DFT results

| Formula | Symmetry | Case | Theory | Surface energy γ [J/m^2] |
|---|---|---|---|---|
| Cu2S4Ti (013) surface | Imma, No. 74 | - | DFT (r2SCAN) | 0.43 |
| MoCr7 | R-3m | (11-20) surface | DFT (r2SCAN) | 2.71 |